## monoclinic C3Hf3NZr (space group Cm), P_N (next to 3 Hf and 3 Zr), 1/6 substitution
r²SCAN results
average DOS within approximately ±0.4 eV of the Fermi level: 0.152 states/eV per atom

## trigonal NbS3Se3W2 (space group P3m1), neutral V_W (site 2 of 2), 36-atom simulation cell
optB86b-vdW results
remark: doubtful: the cells may differ in a second way, such as a distortion that only some of them made, so their differences needn't come from the stated change
average DOS within approximately ±0.4 eV of the Fermi level: 0.470 states/eV per atom

## trigonal IrNi2Ru4 (space group P3m1)
HSE results
average DOS within approximately ±0.4 eV of the Fermi level: 0.692 states/eV per atom

## tetragonal CFeY (space group P42/mmc)
LDA results
average DOS within approximately ±0.4 eV of the Fermi level: 0.800 states/eV per atom
spin polarization near the Fermi level: -41.38 %
largest atomic spin magnetic moment: 1.453 μ_B

## Ca2PdZn7 (space group C222)
GGA-PBEsol results
remark: doubtful
average DOS within approximately ±0.4 eV of the Fermi level: 0.397 states/eV per atom

## orthorhombic AsPd8Zn2 (space group Immm)
GGA-PBEsol results
average DOS within approximately ±0.4 eV of the Fermi level: 0.483 states/eV per atom

## Y4Rh3Au (space group P4/mmm)
GGA-PBEsol results
average DOS within approximately ±0.4 eV of the Fermi level: 0.555 states/eV per atom

## AlB2-type B2Mg
r²SCAN results
average DOS within approximately ±0.4 eV of the Fermi level: 0.206 states/eV per atom

## cubic Ru2VZn (space group Fm-3m), neutral Vac_Zn, 32-atom simulation cell
HSE results
average DOS within approximately ±0.4 eV of the Fermi level: 0.705 states/eV per atom

## Y6Cu4AgAu (space group I4/mmm)
r2SCAN+SOC results
average DOS within approximately ±0.4 eV of the Fermi level: 0.620 states/eV per atom

## trigonal Ag2Au7 (space group P-31m), neutral Ar_i, 27-atom simulation cell
GGA-PBEsol results
remark: doubtful
average DOS within approximately ±0.4 eV of the Fermi level: 0.302 states/eV per atom

## hexagonal PdSnZr (space group P63/mmc), neutral Pd_Sn, 36-atom simulation cell
HSE results
average DOS within approximately ±0.4 eV of the Fermi level: 0.406 states/eV per atom